Computed values

At the r2SCAN level, a Ga atom (bonded to 4 O; 3.72 Å from the defect) at an O vacancy (charge +2; the missing O was bonded to 1 Ga and 3 Zn; nearest metals Zn at 2.1 Å, Zn at 2.6 Å, Zn at 2.7 Å, Ga at 2.9 Å and In at 3.5 Å) in amorphous InGaZnO4 (remark: such values missed their lab check; a learned potential made the glass) shows a quadrupole coupling C_Q of ⁷¹Ga of 22.9 MHz and a field-gradient asymmetry η of 0.34.